Simulation summary

Within LDA, the (010) surface of ordered In0.5Ga0.5Sb (space group Cm, monoclinic) (5.7 Å film) is found to have a work function of 4.6 eV. IrSbS (space group Pmn2_1, orthorhombic) was studied in LDA, where its unit-cell edge length a equals 3.837 Å, its unit cell dimension b equals 4.891 Å and its c-axis lattice parameter equals 6.008 Å. The (10-10) surface of KTlCl2 (space group P-3m1, trigonal) (15.0 Å film) was studied in HSE06@PBE, where its theoretical band-gap energy equals 4.6 eV. Mg3ZnSi4O12 (space group C2, monoclinic) was studied in rigid-ion Morse (force field), where its polycrystalline shear modulus in the Voigt-Reuss-Hill approximation equals 57.10 GPa, its polycrystalline Young's modulus (Hill) equals 143.2 GPa, its highest zone-center phonon frequency of the computed cell equals 1005 cm^-1, its VRH Poisson's ratio equals 0.254, its vL (polycrystal) equals 7.226 km s⁻¹ and its transverse wave speed cT in a polycrystalline solid equals 4.148 km s⁻¹.